DFT results

r2SCAN predicts that Ba2AgAu4Bi3 [P-4m2] has a lowest optical phonon at the zone centre (negative if imaginary) of -31.63 cm⁻¹. PET-OMat-S (machine-learned potential) predicts that VWTaO6 [P4_2nm] (remark: not the ground state) has a lowest optical phonon at the zone centre (negative if imaginary) of 67.60 cm⁻¹. MACE-MPA-0 (machine-learned potential) predicts that MoAl [Pmma] has a lowest optical phonon at the zone centre (negative if imaginary) of -56.15 cm⁻¹. HSE06 gives SrPtAgGe2 [I-4m2] a lowest optical phonon at the zone centre (negative if imaginary) of 35.15 cm⁻¹. PBEsol predicts that RbLiCaSe2 [I-4m2] has a lowest optical phonon at the zone centre (negative if imaginary) of 30.70 cm⁻¹, a mean electronic relative permittivity of 4.059, a long-wavelength refractive index (mean over directions) of 2.015 and a birefringence (extraordinary less ordinary index) of -0.077. PBEsol gives AuCd-type NbPt (+1.6% uniaxial strain along [001], other dimensions held) a lowest optical phonon at the zone centre (negative if imaginary) of 90.81 cm⁻¹. r2SCAN predicts that PbCd2SSe2 [P3m1] has a lowest optical phonon at the zone centre (negative if imaginary) of 49.28 cm⁻¹. vdW-DF-cx predicts that gamma′-tetracobalt nitride has a lowest optical phonon at the zone centre (negative if imaginary) of 130.7 cm⁻¹.